| Compound | Space group | Theory | Result |
|---|---|---|---|
| FeNa₄SbO₆ | C2, monoclinic | r²SCAN+U shifted to the HSE06 gap | static index of refraction (electronic only) 1.82; high-frequency dielectric constant ε_∞ 3.31; real refractive index (589 nm) 1.86; birefringence Δn at long wavelengths 0.081; optical birefringence at 589 nm 0.095; Abbe number (ν_d) 25 |
| InTa₄ | C2/m, monoclinic | DFT-r2SCAN | formation energy 0.04 eV atom⁻¹ |
| In₂CuNi₅ | Pbam, orthorhombic | DFT-r2SCAN | magnetic moment per atom 0.09 μB per atom |
| In₂KBr₃ | I4/mmm, tetragonal | r²SCAN+rVV10 shifted to the HSE06 gap | refractive index for 589 nm light polarised normal to the c axis 2.58; refractive index at 589 nm for light polarized along c 2.33 |
| In₃I₂Cl | I4/mmm, tetragonal | r²SCAN+rVV10 | DOS-weighted average of E − E_VBM over occupied Cl 3p states -3.80 eV |
| RbLiTlSe2 | C2/m | r²SCAN+rVV10 | interband ε_2 at 0.5 eV 0.00; interband ε_2 at 0.75 eV 0.00; interband ε_2 at 1 eV 0.00; interband ε_2 at 1.25 eV 0.00; interband ε_2 at 1.5 eV 0.07; interband ε_2 at 2 eV 0.95 |
| MgK₄Cl₆ | R-3c, rhombohedral | r²SCAN+rVV10 | magnitude of the Cl quadrupole coupling constant 8.04 MHz; position of the highest-frequency peak in the chlorine NQR spectrum 4.09 MHz |
| SnIr₅Mg₂Si₂ | P4/mbm, tetragonal | DFT-r2SCAN | CIELAB lightness L* 80; CIELAB a* -2; colour coordinate b* 8; CIE 1976 a,b chroma 8 |
| Zn4MnSe5 | I-4 | DFT-HSE06 | calculated E_g (direct) 2.61 eV |
| IrRhNiTa | Pmmm, orthorhombic | DFT-r2SCAN | average Ta Bader charge 1.62 e; average Ni Bader charge -0.06 e; average Rh Bader charge -0.58 e; average Ir Bader charge -0.98 e |
| Ga₂MgAs₂ | P2/m, monoclinic | DFT-r2SCAN | N(E_F) 0.048 per eV per atom |
| Bi₃O₇As | R3m, rhombohedral | r²SCAN shifted to the HSE06 gap | refractive index for 589 nm light polarised normal to the c axis 2.24; refractive index at 589 nm for light polarized along c 2.33 |